We ran r2SCAN meta-GGA on SrLa₂Pd₉ (space group #166) (remark: metallic, and in good metals electrons carry most of the heat) and found that its B/G is 3.60, its compressional wave velocity is 4.10 km/s, its shear-wave speed cs is 1.85 km/s, its average sound speed v_avg is 2.08 km/s, its Debye temperature (ΘD) is 231 K and its minimum lattice thermal conductivity κ_min is 0.60 W m⁻¹ K⁻¹.